Computed values

When marcasite-type FeSe2 [Pnnm] (+3% biaxial strain in the (010) plane) is calculated with DFT-r2SCAN (remark: without LO-TO splitting), the highest phonon wavenumber at q = 0 (without LO–TO splitting) is 305 cm⁻¹.